Simulation summary

The ligand transfer F* + Hhfac → hfac* + HF, which hands hfac to a top Sn atom (originally bonded to 6 F) on (001)-oriented SnF<sub>4</sub> surface (1.65 nm² surface cell) was studied in r²SCAN+rVV10, where its O-Sn separation at the saddle point (bond formed in the reaction) equals 1.97 angstrom, its H-F separation at the saddle point (bond formed in the reaction) equals 1.01 angstrom, its interatomic H-O distance in the activated complex (bond cleaved by the reaction) equals 1.38 angstrom, its interatomic F-Sn distance in the activated complex (bond cleaved by the reaction) equals 2.86 angstrom and its lower bound on the barrier's imaginary frequency along the reaction coordinate at the transition state equals 22 cm-1.